DFT results

| Compound | Space group | Case | Method | Vibrational quantum of Ar for the lower of two modes orthogonal to the reaction coordinate (rigid host) [meV] | Energy ħω of the higher of the two Ar modes transverse to the diffusion path (frozen lattice) [meV] |
|---|---|---|---|---|---|
| OsAl | Pm-3m, no. 221 | migration of the argon interstitial, highest saddle point for 3D diffusion, Ar coordinated by 3 Os and 2 Al, host Os displaced from lattice sites | r²SCAN | 39 | 56 |